An O atom (neighbours Zn at 1.88 Å (which has 4 O), Zn at 1.94 Å (4 O), Zn at 1.97 Å (4 O), Zn at 1.99 Å (4 O)) in amorphous indium zinc oxide with an atomic In:Zn ratio of 1:3 (no defects, quench #6) was studied in LAK ΔSCF on r2SCAN geometries (remark: not checked against measurements; a learned potential made the glass), where its O 1s chemical shift in binding energy, referenced to the average of all O sites in the defect-free film equals 0.35 eV.

Within DD-RSH-CAM, boron incorporated on the phosphorus sublattice in ordered In0.25Al0.75P (P-43m, no. 215) (atomically ordered alloy) (remark: a further charge may be stable) is found to have a minimum stable charge q_min of -2 e.

The band of the bend of OH bonded to two Al and Ru (the 2nd highest in wavenumber of 3 such; one mode per cell) at the reacting site after the step O-H* + RuCp2 → O-Ru(C5H5)* + CpH on surface-hydroxylated α-Al2O3(0001) with bridge-bonded OH at an areal density of 15.3 nm⁻² (supercell cross-section 1.4 nm²) was studied in DFT-PBEsol (remark: such values missed their lab check in r2SCAN+rVV10; the product may have lower forms), where its band position (harmonic approximation) equals 1027 cm^-1.

Within HISS, carbon incorporated on the lanthanum sublattice in hexagonal lanthanum sesquioxide (P-3m1, no. 164) (total magnetic moment 0 μB for q = -1 and 1 μB for q = -2, metastable configuration at q = -1) (remark: it has rearranged away from the named sites; one charge is never the lowest (negative U); the same atoms are lower as another defect; the host also self-traps holes; such values missed their lab check) is found to have an emission FWHM at 0 K for hole capture in charge state -2 of 0.57 eV.

the reaction Me-amd* → CH3NC(CH3)NCH2* + H* on Co(0001) (Me-amd: N,N'-dimethylacetamidinate) was studied in harmonic transition-state theory on rev-vdW-DF2 (remark: this method missed its lab check on barriers), where its log10 of the forward rate constant in s⁻¹ at 200 °C equals 8.0, its log10 of the forward rate constant in s⁻¹ at 300 °C equals 8.9, its log10 of the forward rate constant in s⁻¹ at 400 °C equals 9.5 and its log10 of the reverse rate constant in s⁻¹ at 300 °C, per site at unit coverages equals 7.0.

N_O near the a-Al2O3/a-InGa3Zn2O8 interface (2.5 Å into the amorphous InGa3Zn2O8 from interface 1, at a site bonded to 2 Ga + 2 Zn, Fermi level at the VBM of amorphous InGa3Zn2O8, against N2 molecules and O2 molecules) was studied in DFT-r2SCAN (remark: one site in one model; not checked against measurements), where its formation energy, charge state 0 equals 4.62 eV and its formation energy, charge state -1 equals 5.41 eV.

Within PBEsol on HSE06 geometries, Nb on Zr's site next to a vacancy of O in monoclinic ZrO2 (P21/c) (charge -2, spin 1/2, on the O site with 4 Zr at a mean 2.21 Å, about C1 symmetry, nucleus: Zr with 7 O at 2.05 to 2.28 Å, 3.47 Å from the atom with the most spin) (remark: hardly checked against measurements for such a metal; the isotropic part lacks core polarization) is found to have an axial hyperfine parameter b of ⁹¹Zr (defined by A∥ = a + 2b) of 0.51 MHz.

the reaction MoO2I2* → MoOI2* + O* on Mo(110) precovered with 14.3 Zn per nm² (1.12 nm² cell) was studied in harmonic transition-state theory on RPBE//rev-vdW-DF2 (remark: DFT didn't follow the whole path; may be too fast, as any rise to the separated fragments isn't counted), where its log10 of the reactive uptake coefficient per gas-surface collision at T = 300 °C equals -15.4.

Beryllium incorporated on the gallium sublattice complexed with an arsenic vacancy defect in gallium monoarsenide (total magnetic moment 0 μB for q = 0 and 1 μB for q = -1, metastable configuration at q = 0) was studied in HISS (remark: one charge is never the lowest (negative U); such values missed their lab check), where its Franck–Condon relaxation energy in charge state 0 after a vertical transition from charge state -1 equals 0.43 eV, its Huang–Rhys factor in charge state 0, starting from the geometry of charge state -1 equals 33, its ħω_eff, charge state q = 0, along the 0/-1 configuration coordinate equals 13 meV, its Franck–Condon relaxation energy in charge state -1 after a vertical transition from charge state 0 equals 0.49 eV, its Huang–Rhys factor in charge state -1, starting from the geometry of charge state 0 equals 35 and its ħω_eff, charge state q = -1, along the 0/-1 configuration coordinate equals 14 meV.

Within DD-RSH-CAM, silver incorporated on the yttrium sublattice in rhombohedral yttrium oxide fluoride (R-3m, no. 166) (remark: less sure for a partly filled d or f shell; a lower state may be missing; the carriers may be the host's own; a charge may not be stable; the host's gap may be too wide) is found to have a trap level Et − Ev (2-/4-) of 7.80 eV and a trap depth Ec − Et (2-/4-) of 0.72 eV.

Within r2SCAN+rVV10//rev-vdW-DF2, the reaction Co(iPr-amd)2* + H* → Co(iPr-amd)* + HiPr-amd* on Co/Si-terminated CoSi2(110) (HiPr-amd: N,N'-diisopropylacetamidine, iPr-amd: N,N'-diisopropylacetamidinate) (remark: the same calculation in rev-vdW-DF2 missed its lab check; the saddle is only one stage's, and another may be higher; the barrier may be far too high, as the path may not begin at the reactant's lowest pose; DFT didn't follow the whole path) is found to have a ΔE‡ from the separately adsorbed reactants of 0.73 eV.

The band of the antisymmetric Si-N stretch of NH bonded to two Si (mixed with the rock of NH2 bonded to Si; one mode per cell) at the reacting site after the step N-H* + Hf(NEtMe)4 → N-Hf(NEtMe)3* + HNEtMe on β-Si3N4(0001) with NH2 and NH coverages of 6.0 and 6.0 nm⁻² (supercell cross-section 1.5 nm²) was studied in rev-vdW-DF2 (remark: not checked against measurements; the product may have lower forms), where its out-of-plane IR intensity per cell equals 2.2 km/mol.

the reaction Al(EtCp)Cl2* → AlCl2* + (EtCp)* on Al-terminated Ni2Al3(10-11) was studied in RPBE//rev-vdW-DF2, where its activation energy from the adsorbed reactant equals 0.71 eV and its ETS relative to the gas-phase reactant equals -0.55 eV.

Within PW6B95-D3(BJ)//ωB97X-D3(BJ), the vapor-phase conversion of Mo(CH2CHCHCH2)2 into MoH(CH2CHCHCH2)2(OH) via H2O oxidative addition (remark: the same calculation in ωB97M-V missed its lab check on activation energies) is found to have a ΔH‡ (298 K, singlet path, vs. separated reactants) of 55.2 kJ mol⁻¹.

the gas-phase protolysis Rh(C2H4)2Cp + CH3C(O)OH → Rh(CH3C(O)O)(C2H4)2 + CpH was studied in ωB97X-D3(BJ), where its entropy of activation at 298 K and 1 bar (singlet pathway, from separated reactants) equals -188.3 J/(mol K) and its ΔE_ZPE (singlet TS minus separated reactants) equals -10.9 kJ mol⁻¹.

The argon interstitial in iridium monosilicide (Pnma, no. 62) (most stable site, Ar next to 4 Ir and 5 Si, host Si/Ir displaced off the lattice sites) was studied in DFT-r2SCAN, where its energy quantum of the softest of the three localised argon vibrations with the host held fixed equals 23 meV, its second-lowest of the three local vibrational mode energies of Ar (host atoms fixed) equals 25 meV and its highest Ar vibrational frequency ħω in the rigid-lattice approximation equals 35 meV.

Within DFT-r2SCAN, a Ga atom (bonded to 4 O; 3.20 Å from the defect) at interstitial H (charge -1; as a hydroxyl; nearest metals In at 2.7 Å, In at 2.8 Å, In at 2.8 Å, In at 3.0 Å and In at 3.0 Å) in amorphous indium gallium zinc oxide with an atomic ratio of In:Ga:Zn = 10:1:1 (remark: not checked against measurements; a learned potential made the glass; metals trap two of the electrons, and in HSE06 such forms are almost never as stable as charge +1; includes a lasting rearrangement of the glass; without the cell's charged background, about 0.2 eV higher per unit of positive charge; with the core hole its sign may differ) is found to have a Ga 1s BE shift (initial state only) vs. mean Ga BE of the defect-free film of -0.03 eV and a Ga 1s binding energy shift in the initial-state approximation, relative to the same atom without the defect of -0.07 eV.

the TaBr5 + BCl3 → TaBr4Cl + BBrCl2 TS (ligand exchange, gas phase) (step 2 of 2 along the singlet reaction coordinate) was studied in ωB97X-D3(BJ), where its abs(ν_imag) equals 166 cm^-1 and its total Hirshfeld charge of the reactant 1 fragment equals 0.10 e.

Within DFT-r2SCAN, Pt on Mg's site in MgO (Fm-3m) (net spin 1 μB at charge +1 and 2 μB at charge 0) (remark: the carrier changes its orbital on the way; such barriers missed their lab check, and real ones can be far lower) is found to have a ΔEb for electron capture, q = +1 (classical, from potential energy curves along the configuration coordinate) of 0.32 eV, a non-radiative electron-capture barrier by Marcus theory, starting from charge state +1 of 0.39 eV and an Eb (Marcus), hole capture, q = 0 of 0.16 eV.

Randomly placed V atoms on Ti sites in TiSi2 (Fddd) (11.9 per 100 lattice sites, or 36% of the Ti sites) was studied in DFT-PBEsol, where its r.m.s. atomic displacement √⟨u²⟩ relative to the lattice sites equals 0.03 angstrom and its ε₁,max over all cells, relative to the perfect crystal at equal volume, ±2 points equals 0.4 %.

Within DFT-HSE06, beryllium incorporated on the boron sublattice complexed with beryllium incorporated on the boron sublattice in h-boron nitride (P6_3/mmc, no. 194) (at the measured lattice, charge -1, spin 1/2, about C2 symmetry, nucleus: B with 3 N at 1.42 to 1.45 Å, 3.13 Å from the atom with the most spin) is found to have a nuclear quadrupole coupling constant of ¹¹B of 3.85 MHz, an asymmetry parameter of the electric-field-gradient (EFG) tensor of 0.25, a Voronoi atomic spin population ρ of 0.003 electrons and a p-projected spin magnetization within the atom's PAW sphere of 0.002 electrons.

Boron incorporated on the beryllium sublattice complexed with the hydrogen interstitial in wurtzite beryllium monoxide (P6_3mc, no. 186) (ground-state configuration in each charge state) was studied in DFT-HSE06 (remark: not checked against measurements), where its minimum principal component of the elastic dipole tensor for q = 0 (positive = expansive) equals 2.7 eV, its intermediate principal elastic dipole component, charge 0 (sign convention: positive = expansive) equals 3.7 eV and its largest eigenvalue of the defect force-dipole tensor at charge 0 (positive when the defect expands the lattice) equals 11.6 eV.

Ir(C2H4)2Cp adsorbed on Ir(211) precovered with 7.7 CO per nm² (cell cross-section 1.82 nm^2) was studied in r2SCAN+rVV10//rev-vdW-DF2 (remark: the same calculation in rev-vdW-DF2 missed its lab check on clean surfaces; it binds differently on the clean surface), where its change in adsorption energy relative to the clean surface (positive = weaker binding) equals 3.29 eV.

An O atom (neighbours In at 2.17 Å (which has 5 O), In at 2.20 Å (5 O), In at 2.29 Å (5 O), In at 2.45 Å (5 O); 2.4 Å from the defect) at an O vacancy (charge +2; the missing O was bonded to 3 In; nearest metals In at 2.5 Å, In at 2.6 Å, In at 2.6 Å, In at 3.4 Å and In at 3.4 Å) in amorphous indium zinc oxide with an atomic In:Zn ratio of 5:1 was studied in DFT-r2SCAN (remark: such values missed their lab check; a learned potential made the glass), where its C_Q(¹⁷O) equals 2.59 MHz and its EFG tensor asymmetry equals 0.54.

Vacancy-mediated zinc diffusion in hafnium diboride (P6/mmm, no. 191) (substitutional on the Hf site, paired with V_Hf) was studied in RPBE on r2SCAN geometries (remark: not checked against measurements; an upper bound; activation energies built on it missed their lab check), where its Em in the (001) plane equals 4.71 eV, its upper-bound activation energy for migration in three dimensions equals 8.50 eV and its maximum saddle-point energy of the dopant-moving jumps, with the lowest dopant–vacancy pair as zero equals 0.05 eV.

Within DFT-HSE06, osmium incorporated on the titanium sublattice in rutile titanium(IV) oxide (P4_2/mnm, no. 136) (charge +2, spin 1, about C2h symmetry, nucleus: Os with 6 O at 1.87 to 1.95 Å, part of the defect and with the most spin) (remark: transition-metal guests' couplings missed their lab check; much of the isotropic part may be the PAW potential's error; the PAW potential made test molecules' isotropic parts too large; the orbital term is left out, and may be large; the isotropic part lacks core polarization; in a test radical the isotropic part was over 25% off the all-electron value) is found to have a smallest-magnitude principal Os-189 HFCC of -244 MHz, a principal value of A(¹⁸⁹Os) of intermediate magnitude of -353 MHz and a ¹⁸⁹Os HFC tensor eigenvalue with the largest absolute value of -362 MHz.

Al on In's site next to Mo on In's site in bixbyite In2O3 (Ia-3) (charge +2, spin 1/2, on the In site with 6 O at a mean 2.18 Å and the In site with 6 O at a mean 2.19 Å, about C1 symmetry, nucleus: O with 1 Mo at 1.94 Å and 3 In at 2.23 to 2.35 Å, 1.94 Å from the atom with the most spin) was studied in DFT-HSE06, where its ¹⁷O A-tensor eigenvalue of smallest magnitude equals 4.47 MHz, its intermediate-magnitude principal value of the ¹⁷O hyperfine tensor equals 6.50 MHz, its principal component of A(¹⁷O) with the largest absolute value equals -19.3 MHz and its A_iso^core(¹⁷O) equals 4.50 MHz.

Within DFT-r2SCAN, the •C≡Si3 defect near the Al2O3/4H-SiC(0001) interface (0.9 Å into the 4H-SiC from interface 2, the C face, (000-1), of 4H-SiC against Al2O3, total charge +1, reaction: C-H → bare C + H in a nearby bond) (remark: one path at one site in one model; the bonds that change differ from those named; the same calculation in HSE06 missed its lab check) is found to have a reverse barrier of 2.43 eV.

An O atom (bonded to 3 In and 1 Zn; to 2 In and 1 Zn without the defect; 2.90 Å from the defect) at interstitial H (charge -1; as H on metal; nearest metals In at 1.8 Å, In at 2.7 Å, Zn at 2.8 Å, Zn at 2.9 Å and Zn at 3.5 Å) in amorphous indium gallium zinc oxide with an atomic ratio of In:Ga:Zn = 2:1:1 was studied in DFT-r2SCAN (remark: not checked against measurements; a learned potential made the glass; usually not the lowest form at this charge; without the cell's charged background, about 0.2 eV higher per unit of positive charge; with the core hole its sign may differ), where its O 1s BE shift (initial state only) vs. mean O BE of the defect-free film equals -0.10 eV and its O 1s binding energy shift in the initial-state approximation, relative to the same atom without the defect equals 0.23 eV.

An O vacancy holding one H (charge 0; as H on metal; the missing O was bonded to 1 In, 2 Ga and 1 Zn; nearest metals Ga at 1.8 Å, In at 1.9 Å, Zn at 2.6 Å, Ga at 2.6 Å and In at 3.6 Å) in amorphous indium gallium zinc oxide with an atomic ratio of In:Ga:Zn = 1:2:1 was studied in DFT-r2SCAN (remark: not checked against measurements; a learned potential made the glass; this form is never the stable one in HSE06), where its overall ESR hyperfine broadening from In, Ga and H nuclei (standard deviation σ) equals 131.7 mT, its root-mean-square width of the entire electron spin resonance spectrum arising from indium, gallium and hydrogen hyperfine interactions (neglecting the nucleus that broadens it most) equals 69.1 mT and its spin delocalization (participation ratio, fraction of the ~170-atom cell) equals 0.046.

The ligand transfer F* + SiHCl(CH3)2 → H* + SiFCl(CH3)2, which hands H to a top Al atom (originally bonded to 4 F and 2 O) on amorphous-state AlOF (1.39 nm^2 surface supercell) was studied in HSE06-D3(BJ)//r2SCAN+rVV10 (remark: r2SCAN+rVV10 missed its lab check on barriers; a lower path may exist; one site of one small amorphous model; the barrier may be largely the molecule's release from another site; the starting site has a lower form), where its E(TS) − E(adsorbed state) equals 1.86 eV, its saddle-point energy relative to the separated reactants equals 0.93 eV and its ETS − E_products(ads) equals 0.33 eV.

Within r2SCAN molecular dynamics, one impact of a neutral 5 eV H atom on single WS2 sheet (along the surface normal, projectile path 0.49 Å from S at the top and 1.42 Å from W 1.6 Å down from the top, 0 K slab, depths from the highest atom of the host, negative above it) (remark: one trajectory, not a mean) is found to have an instantaneous projectile kinetic energy (t = 11.3 fs) of 4.64 eV, an instantaneous projectile kinetic energy (t = 13.4 fs) of 4.85 eV, an instantaneous projectile kinetic energy (t = 17.6 fs) of 4.73 eV, an instantaneous projectile kinetic energy (t = 21.8 fs) of 4.76 eV, an instantaneous projectile kinetic energy (t = 28 fs) of 4.73 eV and an instantaneous projectile kinetic energy (t = 32.2 fs) of 4.72 eV.